Simulation summary

We ran HSE on hexagonal SrCaPt6In4 intermetallic [P6/mmm] and found that its mean atomic volume is 20.7 A^3/atom.
We ran revTPSS on tetragonal CrPt6Mn intermetallic [P4/mmm] and found that its magnetic moment is 0.86 μB/atom.
We ran OFR2 on orthorhombic Co6Ga5Ge (cobalt gallium germanide) [Cmmm] (spins antiparallel between neighbouring (001) planes) and found that its computed energy band gap is 0.00 eV.
We ran GGA-PBEsol on orthorhombic Ru3Pd3Al5Ge (ruthenium palladium aluminum germanide) [Cmm2] and found that its ΔEf is -0.74 eV per atom.
When cubic NbMoRuCo intermetallic [F-43m] is calculated with SevenNet-0 (machine-learned potential), the mean atomic volume is 14.7 A^3/atom.
We ran PET-OMAD-S (machine-learned potential) on monoclinic ZrTi2PdSi4 (zirconium titanium palladium silicide) [Pm] (+2.4% equibiaxial strain in (010)) and found that its mean atomic volume is 15.6 A^3/atom.
When Sc3Pd2Ga4 [P-6] is calculated with r²SCAN, the mean atomic volume is 17.3 A^3/atom.
When tetragonal Sc2InAlN4 (scandium indium aluminum nitride) [P4mm] is calculated with GGA-PBEsol, the mean atomic volume is 11.0 A^3/atom.
In experiments on unstrained AlMn (τ, P4/mmm), the ordered moment is 1.94 μB (for Mn). We ran r²SCAN on AlMn [P4/mmm] (-1.2% biaxial strain in the (001) plane) (remark: not the ground state) and found that its electronic density of states near the Fermi level (within about 0.4 eV) is 1.145 states/eV per atom and its highest spin magnetic moment among all atomic sites is 2.566 Bohr magnetons.
When monoclinic NbAlCN [C2/m] is calculated with GGA-PBEsol, the mean atomic volume is 10.0 A^3/atom.
We ran DFT-LDA on Sn2SSe3 [Pmm2] (remark: doubtful: it includes the strain energy of another functional's geometry) and found that its ΔEf is -0.18 eV per atom.
We ran GGA-PBEsol on monoclinic Sr4ZnCdO6 (strontium zinc cadmium oxide) [C2/m] and found that its mean atomic volume is 15.4 A^3/atom.
When tetragonal GaCo2Ir2Mn2Si [P-4m2] is calculated with HSE03, the magnetic moment is 1.21 μB/atom.
When C6H18N8O6S2 [P-1] is calculated with r2SCAN+D3(BJ), the ΔEf is -0.56 eV per atom.
When orthorhombic Ba2Rh2Zn intermetallic [Immm] is calculated with DFT-LDA (remark: doubtful: it includes the strain energy of another functional's geometry), the relative energy E_rel (reference: R-3m structure) is -118.6 meV per atom.
We ran r²SCAN on orthorhombic Nb3PbC (niobium lead carbide) [Cmcm] and found that its ΔEf is -0.28 eV per atom.
We ran TM on cubic Nb3W5 intermetallic [Im-3m] and found that its computed energy band gap is 0.00 eV.
We ran r²SCAN on orthorhombic Lu5BiSe4 (lutetium bismuth selenide) [Immm] (in the unit cell of Sc5BiSe4) and found that its bulk modulus B is 116 GPa.
We ran OFR2 on monoclinic CoCu5 intermetallic [C2/m] and found that its electronic density of states near the Fermi level (within about 0.2 eV) is 0.499 states/eV per atom, its spin polarization P close to the Fermi level is -36.38 % and its highest spin magnetic moment among all atomic sites is 1.522 Bohr magnetons.
We ran r²SCAN on tetragonal MnPd8 intermetallic [I4/mmm] (remark: doubtful: two programs disagree under PBEsol) and found that its electronic density of states near the Fermi level (within about 0.2 eV) is 0.857 states/eV per atom and its highest spin magnetic moment among all atomic sites is 4.264 Bohr magnetons.
We ran optB88-vdW on As3Se3O2 [I4/mmm] and found that its computed energy band gap is 0.00 eV.
When orthorhombic LaFeO3 (lanthanum iron oxide) [Imma] is calculated with HSE, the computed energy band gap is 3.67 eV.
We ran PBEsol+D3(BJ)-ATM on trigonal Hf3B2N [P-3m1] and found that its ΔEf is -1.04 eV per atom.
When orthorhombic Al3Ga2As4Sb [Imm2] is calculated with WC, the direction-averaged hole mass mh (harmonic mean) is 0.162 m_e.